First-principles data

1. TbTaO₄ (No. 13): r²SCAN Tb 5d electron count per atom (filled states) 1.1, Tb 5d-band center vs. VBM (occupied states) -2.83 eV, Ta 5d electron count per atom (filled states) 2.3, Ta 5d-band center vs. VBM (occupied states) -3.48 eV, O 2p electron count per atom (filled states) 4.9, O 2p-band center vs. VBM (occupied states) -2.14 eV
2. RuCuP (No. 31): r²SCAN Ru 4d electron count per atom (filled states) 7.3, ruthenium 4d band centre (filled states only, Fermi level at zero) -2.99 eV, Cu 3d electron count per atom (filled states) 9.7, copper 3d band centre (filled states only, Fermi level at zero) -3.26 eV, P 3p electron count per atom (filled states) 3.6, phosphorus 3p band centre (filled states only, Fermi level at zero) -5.37 eV
3. La3Ga5SnO14 (P321): r²SCAN Ga 4p electron count per atom (filled states) 0.8, Ga 4p-band center vs. VBM (occupied states) -2.84 eV, Sn 5s electron count per atom (filled states) 0.6, Sn 5s-band center vs. VBM (occupied states) -5.81 eV, Sn 5p electron count per atom (filled states) 0.9, Sn 5p-band center vs. VBM (occupied states) -3.21 eV
4. Am₂Ti₂O₅S₂ (No. 139): r²SCAN O 2p electron count per atom (filled states) 4.8, oxygen 2p band centre (filled states only, Fermi level at zero) -4.81 eV, S 3p electron count per atom (filled states) 4.5, sulfur 3p band centre (filled states only, Fermi level at zero) -2.62 eV
5. Zr₃Ga₃Al (No. 12): r²SCAN Al 3p electron count per atom (filled states) 2.1, aluminum 3p band centre (filled states only, Fermi level at zero) -3.54 eV
6. Ta₃NbGa₂C₂ (No. 156): r²SCAN Ga 4p electron count per atom (filled states) 2.2, gallium 4p band centre (filled states only, Fermi level at zero) -3.42 eV, C 2p electron count per atom (filled states) 3.2, carbon 2p band centre (filled states only, Fermi level at zero) -5.25 eV
7. Ti3NiRh2GaAl2 (Amm2): r²SCAN Ga 4s electron count per atom (filled states) 1.2, gallium 4s band centre (filled states only, Fermi level at zero) -7.06 eV, Ga 4p electron count per atom (filled states) 2.5, gallium 4p band centre (filled states only, Fermi level at zero) -3.20 eV, Al 3p electron count per atom (filled states) 2.4, aluminum 3p band centre (filled states only, Fermi level at zero) -3.17 eV
8. CaMg4In2 (P42/mnm): r²SCAN In 5s electron count per atom (filled states) 1.6, indium 5s band centre (filled states only, Fermi level at zero) -5.75 eV, In 5p electron count per atom (filled states) 3.8, indium 5p band centre (filled states only, Fermi level at zero) -1.96 eV
9. CuAg12Au5 (C2/m): r²SCAN Cu 3d electron count per atom (filled states) 9.8, copper 3d band centre (filled states only, Fermi level at zero) -2.34 eV, Ag 4d electron count per atom (filled states) 9.9, silver 4d band centre (filled states only, Fermi level at zero) -4.73 eV, Au 5d electron count per atom (filled states) 9.8, gold 5d band centre (filled states only, Fermi level at zero) -4.36 eV
10. ScCrRh₄Ga₂ (No. 123): r²SCAN Sc 3d electron count per atom (filled states) 1.8, scandium 3d band centre (filled states only, Fermi level at zero) -3.00 eV, Cr 3d electron count per atom (filled states) 4.8, chromium 3d band centre (filled states only, Fermi level at zero) -2.11 eV, Rh 4d electron count per atom (filled states) 8.4, rhodium 4d band centre (filled states only, Fermi level at zero) -2.95 eV
11. Sr₂Cu₄SnSb₃ (No. 115): r²SCAN Sb 5s electron count per atom (filled states) 1.7, antimony 5s band centre (filled states only, Fermi level at zero) -9.69 eV, Sb 5p electron count per atom (filled states) 4.2, antimony 5p band centre (filled states only, Fermi level at zero) -3.09 eV
12. C₂H₃KN₁₀O₃ (No. 14): r2SCAN+rVV10 N 2p electron count per atom (filled states) 3.0, N 2p-band center vs. VBM (occupied states) -4.50 eV, H 1s electron count per atom (filled states) 0.4, H 1s-band center vs. VBM (occupied states) -7.04 eV
13. (NH3OH)Cl (P21/c): r2SCAN+rVV10 O 2p electron count per atom (filled states) 4.5, O 2p-band center vs. VBM (occupied states) -3.80 eV
14. Sb2P4O13 (C2/c): r2SCAN+rVV10 O 2p electron count per atom (filled states) 5.0, O 2p-band center vs. VBM (occupied states) -3.43 eV
15. LaScP (No. 129): r²SCAN La 5d electron count per atom (filled states) 2.2, lanthanum 5d band centre (filled states only, Fermi level at zero) -1.98 eV, La 4f electron count per atom (filled states) 0.1, lanthanum 4f band centre (filled states only, Fermi level at zero) -1.71 eV, Sc 3d electron count per atom (filled states) 1.9, scandium 3d band centre (filled states only, Fermi level at zero) -1.61 eV
16. Na₂CePa₂Se₆ (No. 12): r2SCAN+rVV10 Se 4p electron count per atom (filled states) 4.6, selenium 4p band centre (filled states only, Fermi level at zero) -3.68 eV
17. Ti₂Fe₃Sb₂ (No. 160): r²SCAN Ti 3d electron count per atom (filled states) 3.0, titanium 3d band centre (filled states only, Fermi level at zero) -1.96 eV, Fe 3d electron count per atom (filled states) 7.1, iron 3d band centre (filled states only, Fermi level at zero) -1.81 eV, Sb 5s electron count per atom (filled states) 1.5, antimony 5s band centre (filled states only, Fermi level at zero) -10.84 eV
18. half-Heusler YNiBi (F-43m): r²SCAN Bi 6p electron count per atom (filled states) 3.7, Bi 6p-band center vs. VBM (occupied states) -3.25 eV
19. Ba₃ZnRuIrO₉ (No. 164): r²SCAN Ba 5p electron count per atom (filled states) 5.9, Ba 5p-band center vs. VBM (occupied states) -12.04 eV, Zn 3d electron count per atom (filled states) 9.9, Zn 3d-band center vs. VBM (occupied states) -5.89 eV, Ru 4d electron count per atom (filled states) 5.6, Ru 4d-band center vs. VBM (occupied states) -4.92 eV
20. Ta4AuC2S (P-6m2): r²SCAN S 3p electron count per atom (filled states) 4.5, sulfur 3p band centre (filled states only, Fermi level at zero) -6.47 eV
21. FeNiRhZn (No. 216): r²SCAN Zn 3d electron count per atom (filled states) 10, zinc 3d band centre (filled states only, Fermi level at zero) -7.54 eV
22. Sr₆BiSb₂I₃ (No. 12): r2SCAN+rVV10 Bi 6s electron count per atom (filled states) 1.8, Bi 6s-band center vs. VBM (occupied states) -9.33 eV, Bi 6p electron count per atom (filled states) 5.0, Bi 6p-band center vs. VBM (occupied states) -0.65 eV, Sb 5s electron count per atom (filled states) 1.8, Sb 5s-band center vs. VBM (occupied states) -7.76 eV
23. K₃Tl₂AgBr₆ (No. 12): r2SCAN+rVV10 K 3p electron count per atom (filled states) 6.0, K 3p-band center vs. VBM (occupied states) -12.40 eV, Tl 6s electron count per atom (filled states) 1.9, Tl 6s-band center vs. VBM (occupied states) -3.30 eV, Tl 6p electron count per atom (filled states) 0.9, Ag 4d electron count per atom (filled states) 10
24. LaSc₅Al₄ (No. 123): r²SCAN Al 3p electron count per atom (filled states) 2.4, aluminum 3p band centre (filled states only, Fermi level at zero) -2.64 eV